DFT results

We ran rev-vdW-DF2 on the reaction Zr(CH3)Cp2* → Zr(CH3)(Cp)* + (Cp)* on Al-terminated D023-ZrAl3(110) (remark: the barrier may be far too high, as the path may not begin at the reactant's lowest pose) and found that its Zr-C distance in the transition state (breaking bond) is 3.48 Å, its magnitude of the transition state's imaginary frequency (rigid slab) is 16 cm-1, its net Bader charge on the adsorbate in the transition state is -0.80 e and its zero-point correction to the forward barrier is -0.08 eV.